{"formula": "tetragonal Ag2 In1 Mg3", "sg": "P4/mmm, No. 123", "xc": "GGA-PBEsol", "calculated band gap [eV]": 0.00}
{"formula": "hexagonal Al1 Cu7", "sg": "P-6m2, No. 187", "xc": "PET-MAD-S 1.6 (machine-learned potential)", "volume [Å³/atom]": 11.8}
{"formula": "rhombohedral In3 Se1", "sg": "R-3m, No. 166", "xc": "LAK", "density of states within about 0.2 eV of the Fermi level [states/eV per atom]": 0.344, "mean Fermi velocity [10⁵ m/s]": 8.145}
{"formula": "tetragonal Cu2 Mo1 Ni1", "sg": "P4/mmm, No. 123", "xc": "r²SCAN", "remark": "doubtful: a missing or small moment may come from starting with too little spin, or none; without LO-TO splitting", "top optical phonon [cm-1]": 238}
{"formula": "γ-Ge3N4", "sg": "Fd-3m", "case": "+1.5% uniaxial strain along [111]", "xc": "r²SCAN", "lattice constant a [Å]": 8.247, "density [g/cm³]": 6.489, "mean distance to the nearest neighbour [Å]": 1.928, "shortest distance from Ge to its first shell of neighbours [Å]": 1.897, "longest distance from Ge to its first shell of neighbours [Å]": 1.998, "mean transverse strain [%]": -0.179, "expt.": "unstrained Ge3N4 (γ, spinel, Fd-3m): a = 8.213 Å, density 6.57 g/cm³"}
{"formula": "tetragonal Li2 Ra1 S4 Si1", "sg": "I-42m, No. 121", "xc": "r2SCAN+D3(BJ)", "volume [Å³/atom]": 22.5}
{"formula": "tetragonal Cd2 Si1 Sn1 Sr1", "sg": "I4mm, No. 107", "xc": "BLYP", "energy of formation [eV/atom]": -0.19}
{"formula": "zinc-blende ZnSe", "sg": "F-43m, No. 216", "case": "shear strain of +5.4% between the [110] and [001] directions", "xc": "HSE", "calculated band gap [eV]": 2.24, "expt.": "unstrained ZnSe (cubic, F-43m): band gap 2.67 eV (300 K)"}
{"formula": "Pt2Pd3", "sg": "I4/mmm", "case": "+0.5% biaxial strain in the (110) plane", "xc": "EAM (force field)", "lowest optical phonon at the zone centre (negative if imaginary) [cm⁻¹]": 62.84}
{"formula": "monoclinic Ge2 S2 Se4 Te1", "sg": "C2, No. 5", "xc": "rVV10", "density of states within about 0.2 eV of the Fermi level [states/eV per atom]": 0.190}
{"formula": "cubic Ba2 O6 Pb1 Sn1", "sg": "Fm-3m, No. 225", "xc": "DFT-LDA", "calculated band gap [eV]": 0.00}
{"formula": "rhombohedral Al1 Bi1 F6", "sg": "R-3, No. 148", "xc": "r²SCAN", "volume [Å³/atom]": 13.8}
{"formula": "monoclinic Cd1 Mg2 Te4 Zn1", "sg": "Pm, No. 6", "case": "biaxially strained by +2.4% in the (001) plane", "xc": "OFR2", "volume [Å³/atom]": 32.7}
{"formula": "RuRh", "sg": "P4/nmm", "xc": "DFT-LDA", "density of states within about 0.2 eV of the Fermi level [states/eV per atom]": 1.020, "mean Fermi velocity [10⁵ m/s]": 5.642}
{"formula": "hexagonal Ge1 In1 N2 V4", "sg": "P-6m2, No. 187", "xc": "optB86b-vdW", "calculated band gap [eV]": 0.00}
{"formula": "trigonal Al2 C2 Hf3 V1", "sg": "P3m1, No. 156", "xc": "MACE-MPA-0 (machine-learned potential)", "energy of formation [eV/atom]": -0.63}